Formula & Space group & System & Method & VBM depth below vacuum [eV] & measured \\
\hline
InP & P4_2/mnm & (100) surface plane, 14.3 Å slab & r2SCAN & 5.49 & InP (F-43m): ionisation energy = 5.65 eV ((100) face, cleaned and annealed surface, UV photoemission) \\